Simulation summary

* Mg2Ga2Se5 (P-3m1): rev-vdW-DF2 minimum optical phonon frequency ω_min at the Γ point (imaginary modes negative) 30.74 cm-1, average lattice thermal conductivity at 300 K 4.628 W/m-K, lattice thermal conductivity perpendicular to the c axis at 300 K 6.455 W/m-K, c-axis component of the lattice thermal conductivity tensor at 300 K 0.974 W/m-K, average lattice thermal conductivity of the isotopically pure crystal at 300 K 4.734 W/m-K